DFT results

r2SCAN gives Al$_{8}$P$_{4}$As$_{3}$Sb [P3m1, No. 156] (under uniaxial strain of -0.75% in the [11-20] direction) a strain averaged over the two transverse directions of 0.175 %.
r2SCAN gives Sn5SSe3Te [R3m] (+1.5% uniaxial strain along [0001]) a strain averaged over the two transverse directions of -0.326 %.
r2SCAN gives Hg$_{3}$Zn$_{2}$Te$_{5}$ [I-4m2, No. 119] (under uniaxial strain of +1.2% in the [001] direction) a strain averaged over the two transverse directions of -0.462 %.
r2SCAN predicts that LaIrZn [P-6m2, No. 187] (under uniaxial strain of +0.8% in the [1-100] direction) has a strain averaged over the two transverse directions of -0.398 %.
r2SCAN gives Co$_{5}$Al$_{4}$Ge [P4/mmm, No. 123] (under uniaxial strain of -0.5% in the [001] direction) a strain averaged over the two transverse directions of 0.170 %.
r2SCAN gives BaRh$_{2}$Sn [R-3m, No. 166] (under uniaxial strain of +1.5% in the [0001] direction) a strain averaged over the two transverse directions of -0.166 %.
r2SCAN+rVV10 gives LiMn3S4F2 [P-3m1] (-1% uniaxial strain along [11-20]) a strain averaged over the two transverse directions of 0.382 %.
r2SCAN gives AuSiAs [R3m, No. 160] (under uniaxial strain of +3% in the [11-20] direction) a strain averaged over the two transverse directions of -0.434 %.
r2SCAN+rVV10 predicts that W$_{3}$Se$_{2}$Te$_{4}$ [P-6m2, No. 187] (under uniaxial strain of -2.4% in the [0001] direction) has a strain averaged over the two transverse directions of 0.140 %.
r2SCAN gives wurtzite GaN [P63mc] (-2.4% uniaxial strain along [1-100]) a strain averaged over the two transverse directions of 0.605 %.
r2SCAN predicts that Mg$_{3}$ZnO$_{4}$ [P3m1, No. 156] (under uniaxial strain of -1% in the [0001] direction) has a strain averaged over the two transverse directions of 0.280 %.
r2SCAN gives BeZnS$_{2}$ [P3m1, No. 156] (under uniaxial strain of -3% in the [1-100] direction) a strain averaged over the two transverse directions of 0.773 %.